1. cubic boron nitride (BN) (space group F-43m), silicon substitutional on boron complexed with a carbon substitutional on boron, charge 0, Cs symmetry, atom: the defect's Si, with 4 N and 1 C as neighbours: r²SCAN single-atom (Einstein) wavenumber (stiffest axis, with all other atoms held) 721 cm-1, single-atom (Einstein) wavenumber (middle axis, with all other atoms held) 709 cm-1, single-atom (Einstein) wavenumber (softest axis, with all other atoms held) 601 cm-1
2. free-standing (11-20) film of 8 cation layers cut from hexagonal (P-3m1) La2O3, indexed on a 3.9 × 3.9 × 6.1 Å cell, with 4 H2O taken up on each face per 41 Å² cell: r²SCAN+rVV10 (remark: not checked against measurements; some molecules are loosely bound and turn easily; sensitive to the arrangement of H) change from the bulk in the spacing between cation layers 7 and 8 (counted from the face with the higher vacuum level) 3.8 %
3. one additional He atom incorporated in an amorphous TaN matrix, in one cell, at the most stable site, with nearby atoms N 2.16, N 2.30, N 2.33, N 2.41, Ta 2.49, Ta 2.65, Ta 2.97, Ta 3.01, Ta 3.06, Ta 3.09 Å away, without zero-point energy: PBEsol on rescaled r²SCAN geometries (remark: not checked against measurements; a learned potential made the glass) solution energy at the most stable site (per atom, from He gas) 0.87 eV
4. bare (111)-oriented Rh, band of the bend of SiH bonded to Cl and two Rh (the lower in wavenumber of 2 such; one mode per cell) at the reacting site before the step SiH2Cl* → SiH2* + Cl* (earlier: SiH2Cl2 dissociates at its bond to Cl), 1.0 nm² cell: r²SCAN+rVV10 (remark: not checked against measurements) infrared intensity (per cell, field normal to the surface) 3.1 km/mol
5. SiO2/Si0.75Ge0.25(110) strained to Si, Si dangling bond (backed by three Si, a centre of the Pb family) with N in place of the Si near the interface, 1.0 Å into the Si0.75Ge0.25 from interface 1: r²SCAN (remark: one site in one model; shallow levels aren't counted) stable charge across the gap of Si0.75Ge0.25 0.00 e
6. parallel CdI2-type ZnBr2-on-PtSe2 bilayer, AbC AbC stacked, sites lettered from the bottom, anions in capitals, strained to a common lattice: HSE06-D3(BJ) on r²SCAN+rVV10 geometries (remark: not checked against measurements) electrostatic potential step (vacuum above minus below) 181.3 mV
7. elementary step CHCHCHCHC(ad) → CHCHCHC(ad) + CH(ad) on HfSi(210) terminated by Si atoms (axis order b < c < a): optB88-vdW//rev-vdW-DF2 (remark: the same calculation in rev-vdW-DF2 missed its lab check; the barrier may be too low, as DFT didn't follow the whole path) activation barrier from the adsorbed reactant 1.11 eV
8. HZO (HfZrO4) (space group Pc), yttrium substitutional on hafnium complexed with a nitrogen substitutional on oxygen, polar orthorhombic phase, Hf and Zr in alternate (001) planes, charge 0, on the O site with 2 Zr at 2.04 to 2.16 Å and 1 Hf at 2.13 Å, atom: N with 1 O at 1.54 Å, 2 Zr at 2.14 to 2.15 Å, 1 Y at 2.40 Å and 1 Hf at 2.84 Å, part of the defect: r²SCAN ΔSCF (remark: such values missed their lab check) core-level N 1s binding-energy shift (relative to N on O's site at charge -1) 2.42 eV, initial-state part of the N 1s shift (relative to N on O's site at charge -1) 2.14 eV, final-state (screening) part of the N 1s shift (relative to N on O's site at charge -1) 0.28 eV
9. amorphous Ga-Zn-O with Ga:Zn = 2:1, O atom (of a hydroxyl; neighbours Zn at 1.93 Å (which has 4 O), Ga at 1.94 Å (6 O); H at 0.973 Å; 0.97 Å from the defect) at interstitial H (charge -1; as a hydroxyl; nearest metals Zn at 2.3 Å, Ga at 2.4 Å, Zn at 2.9 Å, Ga at 2.9 Å and Ga at 3.1 Å): LAK on r²SCAN geometries (remark: such values missed their lab check; a learned potential made the glass; metals trap two of the electrons; includes a lasting rearrangement of the glass; the sign means little, as η is near 1) quadrupole coupling C_Q of ¹⁷O -6.25 MHz, field-gradient asymmetry η 0.90
10. amorphous SiO2 slab bearing 4.1 OH per square nanometer of surface, band of the Si-O stretch of OH bonded to Mo and Si (mixed with the Si-O stretch of OH bonded to Si; one mode per cell) at the reacting site before the step O-H* + O-MoOCl3* → (O)2MoOCl2* + HCl (earlier: MoOCl4 binds at O-H and loses Cl as HCl), 1.5 nm² cell: rev-vdW-DF2 (remark: one small patch, and a learned potential made the glass) mean length of the stretching bonds 1.659 Å
11. aqueous cleavage of the Si-B bond of SiH2(OH)-BH3⁻ (a cluster model of boron-doped silicon) by water (helped by NH3), 3 further explicit waters, etchant at 1 mol/L, direct path with no adduct: LC-ωPBE-D3(BJ)/SMD//B3LYP-D4 (remark: this method missed its lab check; the change with temperature is unreliable) log10 of the Eyring rate per bond in s⁻¹ (80 °C, 1 mol/L of etchant) -9.6
12. amorphous In-Zn-O with In:Zn = 1:5, O atom (bonded to 4 Zn; 2.95 Å from the defect) at an O vacancy holding one H (charge +1; as H on metal; the missing O was bonded to 4 Zn; nearest metals Zn at 1.9 Å, Zn at 2.0 Å, Zn at 2.1 Å, Zn at 2.1 Å and Zn at 3.5 Å): LAK on r²SCAN geometries (remark: such values missed their lab check; a learned potential made the glass) quadrupole coupling C_Q of ¹⁷O 2.16 MHz
13. hydroxylated α-Al2O3(0001) surface bearing 15.3 bridging OH per nm², reaction O-H* + B(OiPr)3 → O-B(OiPr)2* + iPrOH (first ligand exchange), 1.37 nm² cell: r²SCAN+rVV10 (remark: not checked against measurements) adsorption energy before reaction (negative if bound) -0.98 eV, reaction energy (from the separated reactants to the separated products) -0.15 eV, reaction energy (from the separated reactants to the separated products, at the best site found) -0.29 eV, reaction energy (from the separated reactants to the adsorbed products, before desorption) -0.87 eV, desorption energy of the gaseous product 0.73 eV
14. Al(C2H5)2(pentane-2,4-dionate) adsorbed on Al-terminated NiAl(100), acac: acetylacetonate: r²SCAN+rVV10//rev-vdW-DF2 (remark: the same calculation in rev-vdW-DF2 missed its lab check) adsorption energy (negative if bound) -3.56 eV, formation energy (against Al(s), CH4(g), H2O(g) and H2(g)) 3.58 eV
15. Zn_Al defect near the interface between amorphous Al2O3 and the amorphous InGa3Zn2O8 beneath it, 0.2 Å into the amorphous Al2O3 from interface 2, at a site bonded to 4 O: r²SCAN (remark: one site in one model; shallow levels aren't counted) stable charge with the Fermi level at the VBM of amorphous InGa3Zn2O8 1 e, stable charge with the Fermi level at the CBM of amorphous InGa3Zn2O8 -1 e
16. amorphous Ga-Zn-O with Ga:Zn = 5:1, O atom (bonded to 3 Ga; 2.90 Å from the defect) at interstitial H (charge -1; as a hydroxyl; nearest metals Ga at 2.4 Å, Ga at 2.5 Å, Ga at 2.6 Å, Ga at 2.6 Å and Ga at 2.9 Å): LAK on r²SCAN geometries (remark: such values missed their lab check; a learned potential made the glass; metals trap two of the electrons; includes a lasting rearrangement of the glass) quadrupole coupling C_Q of ¹⁷O 5.19 MHz